Computed values

* NaBaAgH4 [P3m1]: r2SCAN density 4.16 g/cm³, energy above competing phases 36 meV/atom, cohesive energy 2.51 eV/atom
* ZnSc4N3 [P63/mmc], (0001) surface: r2SCAN surface energy 1.32 J/m²
* scandium rhodium oxide (ScRhO3) [P21/c], (001) face: r2SCAN surface energy 2.07 J/m²
* Bi2TiO5 [Cmc21]: r2SCAN depth of the self-trapped electron's level 0.89 eV, electron self-trapping energy 0.14 eV, self-trapping energy of an electron on a metal or metalloid 0.14 eV
* lanthanum aluminum oxide (LaAl3O6) [C2/c], substitutional bromine impurity at the oxygen site: the study of a defect in HSE06 (with r²SCAN's lattice and size correction) defect's donor level by HSE06, below the conduction-band bottom 0.82 eV, defect's acceptor level by HSE06, above the valence-band top 4.89 eV, defect's deepest level by HSE06, from the nearer band edge 0.82 eV
* Sr3Zn intermetallic [P4/mmm], non-spin-polarized: r²SCAN+rVV10 volume 41.1 Å³ per atom
* rubidium tetraperoxotantalate [I-42m]: HSE06 calculated band gap 5.45 eV
* Cu2MgSnSe4 [I-42m], elements: metals: r2SCAN energy of the cheapest swap of two unlike atoms 0.17 eV
* luzonite-type Ga3AlAs4 (100): the study of adsorption in HSE06 (starting from r²SCAN's structures) adsorption energy of S by HSE06 0.21 eV
* Ru2Pt [I4/mmm]: r²SCAN+rVV10 formation energy -0.02 eV per atom
* Zn2TiO4 [P4322]: HSE06 calculated band gap 4.17 eV [experiment: Zn2TiO4 (cubic inverse spinel, Fd-3m): optical gap 3.44 eV (direct Tauc plot, phase assigned within multiphase powder, diffuse reflectance Tauc plot)]
* hafnium molybdenum oxide (HfMoO4) [Cmmm]: r²SCAN+rVV10 density 7.84 g/cm³, energy above competing phases 138 meV/atom, cohesive energy 6.89 eV/atom
* Th2SbP [R-3m]: PBEsol volume 27.6 Å³ per atom
* PdAl [R-3]: r2SCAN shear modulus 72 GPa, Young's modulus 188 GPa
* lead titanium vanadium oxide (Pb8Ti7VO24) [Pm-3m]: HSE06 density 8.38 g/cm³, energy above competing phases 55 meV/atom
* YAu4Si2 [Cmmm]: r2SCAN net magnetic moment 0.00 μB per atom
* yttrium iridium oxide (Y3IrO6) [R-3]: r2SCAN electronic permittivity by r2SCAN 4.55
* chalcopyrite cadmium silicon diarsenide: evGW0 calculated band gap 1.55 eV [experiment: band gap 1.55 eV (chalcopyrite)]
* palladium selenide (Pd2Se3) [Pmmn]: r2SCAN elongation of the equilibrium shape 1.45, share of the equilibrium shape on its main form of face 90 %
* orthorhombic calcium titanium trioxide [Pnma]: r²SCAN+rVV10 bulk modulus 195 GPa [experiment: bulk modulus 176 GPa]
* lithium zinc phosphide [F-43m]: RPA on RPBE's orbitals, for r²SCAN's lowest face surface energy by the RPA 0.74 J/m²
* zinc niobium vanadium oxide (Zn24NbV15O64) [Cm]: r2SCAN density 4.95 g/cm³, energy above competing phases 5 meV/atom, cohesive energy 4.98 eV/atom
* pyrochlore lutetium dititanate: HSE06 calculated least direct gap 4.39 eV, calculated band gap with spin-orbit coupling 4.35 eV
* Cs2PSe5 [P-1]: r²SCAN+rVV10 shear modulus 7 GPa, Young's modulus 18 GPa